{"compound": "single nitrogen vacancy near the interface of fully strained Al0.25Ga0.75N on (0001)-oriented GaN", "system": "Al0.25Ga0.75N side of interface 1, which is the Ga-polar (0001) face of GaN, 6.0 Å in, 1 Al + 3 Ga nearest neighbours", "method": "HSE06", "remark": "one site in one model; one charge is only metastable; this method missed its lab check", "vertical level above valence band of GaN (charge +1 to 0) [eV]": 3.80, "relaxation energy after the vertical transition (charge +1 to 0) [eV]": 0.54, "vertical level above valence band of GaN (charge 0 to +1) [eV]": 2.45, "relaxation energy after the vertical transition (charge 0 to +1) [eV]": 0.81, "mass-weighted displacement ΔQ between the charge states (+1/0) [amu^½ Å]": 2.8}
{"compound": "an N dangling bond (backed by three Ga) near the interface of SiO2 on the polar faces of GaN", "system": "1.1 Å into the GaN from interface 2, the N face, (000-1), of GaN against SiO2", "method": "HSE06", "remark": "one site in one model; this method failed its lab check on Si and SiC", "vertical level above valence band of GaN (charge 0 to -1) [eV]": 2.51, "relaxation energy after the vertical transition (charge 0 to -1) [eV]": 0.79, "vertical level above valence band of GaN (charge -1 to 0) [eV]": 0.97, "relaxation energy after the vertical transition (charge -1 to 0) [eV]": 0.74, "mass-weighted displacement ΔQ between the charge states (0/-1) [amu^½ Å]": 2.3}
{"compound": "near-interface V_Ga, fully strained (pseudomorphic) Al0.5Ga0.5N on GaN(0001)", "system": "Al0.5Ga0.5N side of interface 2, which is the N-polar (000-1) face of GaN, 6.0 Å in, 4 N nearest neighbours", "method": "HSE06", "remark": "one site in one model; this method missed its lab check", "vertical level above valence band of GaN (charge -1 to -2) [eV]": 2.21, "relaxation energy after the vertical transition (charge -1 to -2) [eV]": 0.63, "vertical level above valence band of GaN (charge -2 to -1) [eV]": 1.00, "relaxation energy after the vertical transition (charge -2 to -1) [eV]": 0.58, "mass-weighted displacement ΔQ between the charge states (-1/-2) [amu^½ Å]": 1.5}
{"compound": "near-interface O vacancy in Al2O3/GaN(0001)", "system": "a-Al2O3/GaN(000-1) N-face, interface 2, 1.7 Å into the a-Al2O3, site bonded to 3 Al", "method": "HSE06", "remark": "one site in one model; a metastable level; the defect moves or rebonds away from this site; this method missed its lab check; includes rebonding", "vertical level above valence band of GaN (charge +1 to 0) [eV]": 3.41, "relaxation energy after the vertical transition (charge +1 to 0) [eV]": 1.48, "mass-weighted displacement ΔQ between the charge states (+1/0) [amu^½ Å]": 3.3}
{"compound": "interstitial H near the interface of Al2SiO5 on GaN(0001)", "system": "5.1 Å into the GaN from interface 2, the N face, (000-1), of GaN against Al2SiO5, bonded to 1 Ga + 1 N at charge +1, bonded to 3 Ga at charge -1", "method": "HSE06", "remark": "one site in one model; a metastable level; this method missed its lab check", "vertical level above valence band of GaN (charge 0 to -1) [eV]": 3.01, "relaxation energy after the vertical transition (charge 0 to -1) [eV]": 1.11, "vertical level above valence band of GaN (charge -1 to 0) [eV]": 1.01, "relaxation energy after the vertical transition (charge -1 to 0) [eV]": 0.89, "mass-weighted displacement ΔQ between the charge states (0/-1) [amu^½ Å]": 2.2}
{"compound": "N vacancy near the Si3N4/polar-GaN interfaces", "system": "interface 2: N-polar GaN(000-1) against Si3N4, site 6.0 Å into GaN with 4 Ga neighbours", "method": "HSE06", "remark": "one site in one model; this method missed its lab check", "vertical level above valence band of GaN (charge 0 to -1) [eV]": 3.90, "relaxation energy after the vertical transition (charge 0 to -1) [eV]": 0.71, "vertical level above valence band of GaN (charge -1 to 0) [eV]": 2.41, "relaxation energy after the vertical transition (charge -1 to 0) [eV]": 0.78, "mass-weighted displacement ΔQ between the charge states (0/-1) [amu^½ Å]": 3.1}